Task: estimate the r²SCAN+rVV10 shifted to the HSE06 gap result for K2CaYbSb2 (P-4m2).
Answer: calculated onset–gap separation (E_onset − E_gap) 0.08 eV, direct absorption edge (α = 10 μm⁻¹) 2.66 eV, linear absorption coefficient (direct transitions, 589 nm) 7.3 per μm and ideal solar cell efficiency η (thickness L = 0.5 μm, direct absorption) 23.7 %

Task: estimate the r²SCAN+rVV10 shifted to the HSE06 gap result for triclinic AgHgI₂ (P1̄, No. 2).
Answer: calculated onset–gap separation (E_onset − E_gap) 0.49 eV, direct absorption edge (α = 10 μm⁻¹) 3.02 eV, linear absorption coefficient (direct transitions, 589 nm) 0.00 per μm and ideal solar cell efficiency η (thickness L = 0.5 μm, direct absorption) 5.0 %